r²SCAN+D4 gives Zn2GaNO2 (100) (Cmc21, No. 36) (14.4 Å thin film) a specific surface energy of 1.14 J/m².
PBEsol gives D019 Ti3Sn (0001) (7.0 Å thin film) a specific surface energy of 1.83 J/m².